Relaxed structures from a DFT study of N on O's site next to N on O's site in GeO2 (P42/mnm)

They can include metastable forms and reference structures, such as a clean host or a free molecule. Learned potentials proposed many of the starting structures, and made any amorphous part.

A periodic cell (Ge48N2O94, net moment 2 μB), relaxed in r2SCAN:
144
Lattice="0 8.8232 8.6103 8.8232 0 -8.6103 0 8.8232 -8.6103" pbc="T T T"
O 7.474 7.471 -14.349
O 7.966 5.267 -12.914
Ge 6.62 6.62 -12.914
O 5.27 7.97 -12.919
O 7.964 9.678 -12.911
Ge 8.82 4.412 -11.482
O 7.478 7.47 -11.481
Ge 4.408 8.818 -11.486
O 5.761 10.176 -11.481
O 7.474 11.883 -11.484
Ge 8.82 13.232 -11.481
O 5.285 7.975 -10.056
O 3.567 9.691 -10.052
Ge 6.62 11.035 -10.05
O 7.963 5.268 -10.045
Ge 6.619 6.619 -10.046
O 7.966 9.679 -10.044
O 5.275 12.385 -10.049
O 7.96 14.086 -10.049
O 7.48 3.055 -8.61
Ge 8.82 4.423 -8.61
O 5.754 5.769 -8.61
N 3.073 7.486 -8.61
O 7.473 7.472 -8.61
Ge 4.446 8.842 -8.61
O 5.768 10.181 -8.61
O 7.473 11.884 -8.61
Ge 8.82 13.232 -8.61
O 7.95 0.849 -7.163
Ge 6.616 2.205 -7.173
O 5.271 3.556 -7.175
O 3.559 5.262 -7.177
O 7.963 5.268 -7.175
Ge 2.192 6.604 -7.16
Ge 6.619 6.619 -7.173
O 0.844 7.957 -7.168
O 5.285 7.975 -7.163
O 3.567 9.691 -7.168
O 7.966 9.679 -7.175
Ge 2.219 11.044 -7.16
Ge 6.62 11.035 -7.169
O 5.275 12.385 -7.17
O 7.96 14.086 -7.17
Ge 6.614 15.436 -7.169
O 5.757 1.354 -5.739
O 3.061 3.063 -5.743
O 7.473 3.061 -5.739
Ge 4.414 4.412 -5.738
Ge 8.82 4.412 -5.738
O 1.35 5.755 -5.731
O 5.762 5.763 -5.739
O 3.059 7.471 -5.72
O 7.478 7.47 -5.739
Ge 0.003 8.829 -5.733
Ge 4.408 8.818 -5.733
O 1.352 10.176 -5.72
O 5.761 10.176 -5.738
O 3.061 11.892 -5.731
O 7.474 11.883 -5.735
Ge 4.414 13.239 -5.739
Ge 8.82 13.232 -5.739
O 5.761 14.587 -5.735
O 3.558 0.858 -4.309
Ge 6.615 2.204 -4.305
O 0.855 3.557 -4.305
O 5.269 3.558 -4.306
O 3.557 5.267 -4.304
O 7.966 5.267 -4.306
Ge 2.208 6.62 -4.297
Ge 6.62 6.62 -4.305
O 0.853 7.966 -4.3
O 5.27 7.97 -4.301
O 3.558 9.682 -4.3
O 7.964 9.678 -4.308
Ge 2.204 11.027 -4.297
Ge 6.615 11.027 -4.304
O 0.855 12.38 -4.304
O 5.269 12.381 -4.304
O 3.557 14.09 -4.305
O 3.061 3.069 -2.878
Ge 4.414 4.416 -2.871
O 1.35 5.762 -2.866
O 5.761 5.764 -2.874
O 3.061 7.476 -2.865
O 7.474 7.471 -2.871
Ge -0.001 8.822 -2.867
Ge 4.412 8.825 -2.867
O 1.35 10.172 -2.865
O 5.757 10.178 -2.87
O 3.061 11.886 -2.866
O 7.473 11.884 -2.87
Ge 4.414 13.235 -2.871
O 1.35 14.579 -2.878
O 5.762 14.587 -2.87
O 3.059 16.294 -2.889
Ge 2.219 2.22 -1.449
O 0.853 3.562 -1.432
O 3.561 5.275 -1.438
Ge 2.208 6.619 -1.433
Ge 6.614 6.613 -1.44
O 0.855 7.967 -1.433
O 5.269 7.968 -1.434
O 3.557 9.68 -1.433
O 7.95 9.672 -1.446
Ge 2.203 11.029 -1.433
Ge 6.616 11.028 -1.436
O 0.85 12.373 -1.438
O 5.271 12.379 -1.434
O 3.559 14.086 -1.432
Ge 2.192 15.427 -1.449
O 0.844 16.78 -1.441
N 1.338 1.338 0.001
O 3.084 3.085 0.001
Ge 4.415 4.415 0.001
O 1.351 5.764 0.001
O 5.762 5.763 0.001
O 3.062 7.474 0.001
O 7.466 7.466 0.001
Ge 0 8.824 0.001
Ge 4.412 8.824 0.001
Ge 8.789 8.806 0.001
O 1.35 10.173 0.001
O 5.761 10.175 0.001
O 3.06 11.883 0.001
Ge 4.415 13.224 0.001
O 1.328 14.562 0.001
O 0.853 3.562 1.433
O 3.561 5.275 1.439
Ge 2.208 6.619 1.434
O 0.855 7.967 1.434
O 5.269 7.968 1.435
O 3.557 9.68 1.434
Ge 2.203 11.029 1.434
O 0.85 12.373 1.439
O 1.35 5.762 2.867
O 3.061 7.476 2.866
Ge -0.001 8.822 2.868
Ge 4.412 8.825 2.868
O 1.35 10.172 2.866
Ge 2.208 6.62 4.298
O 0.853 7.966 4.301
Ge 2.204 11.027 4.298
Ge 0.003 8.829 5.734
O 1.352 10.176 5.722

A periodic cell (Ge48N2O94, charge -1, net moment 1 μB), relaxed in r2SCAN:
144
Lattice="0 8.8232 8.6103 8.8232 0 -8.6103 0 8.8232 -8.6103" pbc="T T T"
O 7.467 7.464 -14.347
O 7.968 5.265 -12.913
O 5.271 7.967 -12.917
O 7.962 9.676 -12.91
O 7.474 7.47 -11.482
Ge 4.423 8.819 -11.479
O 5.772 10.173 -11.482
O 7.477 11.886 -11.48
O 3.595 9.672 -10.057
O 7.96 5.274 -10.043
Ge 6.62 6.617 -10.046
O 5.286 7.961 -10.047
O 7.97 9.68 -10.044
Ge 6.619 11.032 -10.045
O 5.278 12.383 -10.048
O 7.97 14.089 -10.047
O 7.466 3.064 -8.612
Ge 4.412 4.414 -8.613
O 5.76 5.761 -8.611
O 3.087 7.456 -8.627
O 7.477 7.474 -8.61
Ge 4.414 8.82 -8.61
N 1.338 10.175 -8.594
O 5.773 10.173 -8.609
O 3.091 11.91 -8.606
O 7.479 11.887 -8.609
Ge 4.405 13.227 -8.609
Ge 6.616 2.202 -7.171
O 5.264 3.558 -7.173
O 3.555 5.265 -7.173
O 7.956 5.276 -7.176
Ge 2.212 6.621 -7.177
Ge 6.617 6.616 -7.175
N 0.856 7.952 -7.177
O 5.281 7.959 -7.176
O 3.592 9.672 -7.16
O 7.97 9.68 -7.175
Ge 2.179 11.009 -7.196
Ge 6.619 11.033 -7.174
O 5.28 12.384 -7.17
O 7.977 14.095 -7.175
Ge 6.615 15.446 -7.182
O 7.905 0.861 -7.149
O 3.059 11.881 -5.75
O 5.74 1.365 -5.729
O 3.06 3.059 -5.734
O 7.462 3.074 -5.732
Ge 4.409 4.41 -5.735
Ge 8.818 4.421 -5.739
O 1.36 5.747 -5.727
O 5.758 5.76 -5.736
O 3.087 7.458 -5.724
O 7.472 7.471 -5.739
Ge 0 8.834 -5.738
Ge 4.421 8.82 -5.739
O 1.345 10.187 -5.712
O 5.773 10.174 -5.737
O 7.479 11.887 -5.739
Ge 4.405 13.228 -5.744
O 5.76 14.581 -5.743
O 3.556 0.852 -4.301
Ge 2.204 2.203 -4.291
Ge 6.618 2.208 -4.304
O 0.854 3.555 -4.301
O 5.263 3.555 -4.299
O 3.551 5.261 -4.297
O 7.966 5.27 -4.303
Ge 2.204 6.623 -4.301
Ge 6.612 6.614 -4.301
O 0.856 7.967 -4.285
O 5.273 7.972 -4.301
O 3.559 9.679 -4.304
O 7.963 9.675 -4.31
Ge 2.208 11.034 -4.309
Ge 6.62 11.03 -4.305
O 0.855 12.387 -4.304
O 5.267 12.379 -4.307
O 3.556 14.088 -4.308
Ge 6.617 15.435 -4.309
O 3.053 3.048 -2.852
Ge 0.002 4.415 -2.865
Ge 4.4 4.401 -2.864
O 1.35 5.768 -2.867
O 5.757 5.76 -2.867
O 3.064 7.475 -2.866
O 7.465 7.466 -2.878
Ge 0.003 8.822 -2.868
Ge 4.409 8.827 -2.871
Ge 8.82 8.817 -2.874
O 1.351 10.178 -2.867
O 5.749 10.182 -2.875
O 3.062 11.885 -2.871
O 7.47 11.887 -2.872
Ge 0.002 13.236 -2.871
Ge 4.412 13.235 -2.871
O 1.358 14.575 -2.878
O 5.762 14.583 -2.874
O 3.069 16.29 -2.876
O 7.926 9.656 -1.461
O 0.836 16.762 -1.472
Ge 2.185 2.165 -1.401
O 0.853 3.583 -1.441
O 3.56 5.276 -1.437
Ge 2.209 6.617 -1.433
Ge 6.617 6.62 -1.432
O 0.858 7.97 -1.431
O 5.262 7.972 -1.437
O 3.55 9.681 -1.435
Ge 2.204 11.029 -1.435
Ge 6.619 11.022 -1.437
O 0.854 12.373 -1.437
O 5.268 12.379 -1.437
O 3.557 14.088 -1.441
Ge 2.196 15.448 -1.442
Ge 0.032 0.052 -0.003
Ge -0.001 4.407 0.002
O 1.349 5.771 0.002
O 5.756 5.756 0
O 3.062 7.477 0.002
O 7.457 7.476 -0.005
Ge 0 8.822 0.001
Ge 4.412 8.828 0
O 1.349 10.175 0.002
O 5.744 10.184 -0.003
O 3.06 11.885 0.001
Ge 0.006 13.239 -0.001
O 1.368 14.56 -0.014
O 3.561 5.278 1.44
Ge 2.209 6.617 1.436
O 0.857 7.97 1.435
O 5.262 7.973 1.438
O 3.551 9.681 1.436
Ge 2.205 11.029 1.44
O 0.858 12.377 1.437
O 0.852 3.597 1.452
O 1.349 5.773 2.873
O 3.062 7.478 2.871
Ge -0.001 8.822 2.87
Ge 4.41 8.829 2.873
O 1.35 10.174 2.872
Ge 0.006 13.236 2.874
Ge 2.207 6.619 4.303
O 0.852 7.963 4.297
O 1.342 10.165 5.725
